| compound | symmetry | system | theory | angle at the fluorine atom between its bonds to Si and O [°] |
|---|---|---|---|---|
| α-quartz SiO2 | P3221 | Al on Si's site next to interstitial F, charge -1, C1 symmetry, atom: the defect's F, with 1 Si and 1 O as neighbours | r2SCAN meta-GGA | 53 |